Rb3KS2 (P-4m2) | r2SCAN+rVV10 | splitting of the top two valence bands: 0.00 eV
Sr3Sc2Si3O12 (Ia-3d) | DFT-r2SCAN | average electron effective mass: 0.86 m0
La2MgAl (Imm2, #44) | DFT-r2SCAN | spectral reflectance R(λ) at 450 nm: 58 % | spectral reflectance R(λ) at 550 nm: 64 % | spectral reflectance R(λ) at 633 nm: 66 % | spectral reflectance R(λ) at 650 nm: 65 %
HgRuBr6 (C2/m, #12) | r2SCAN+rVV10 | dNN(Ru–Br): 2.43 Å | dNN(Hg–Br): 2.72 Å
CuSb2F12 (P-1, #2) | r2SCAN+rVV10 | elastic tensor component C24: 0.8 GPa | elastic tensor component C25: 2.3 GPa | elastic tensor component C26: 8.5 GPa | elastic tensor component C34: 1.0 GPa | elastic tensor component C35: 0.4 GPa | elastic tensor component C36: -1.2 GPa
Sc4In3Ga (P4/mmm, #123) | DFT-r2SCAN | DOS at EF: 0.55 per eV per atom
Fe5NiPt6 (Cmmm, #65) | DFT-r2SCAN | formation energy: -0.3 eV per atom
Ca4Au2Ge (R-3m, #166) | DFT-r2SCAN | hyperbolic bandwidth: 0.00 eV | mean imaginary part of the interband dielectric function from 800 to 2500 nm: 30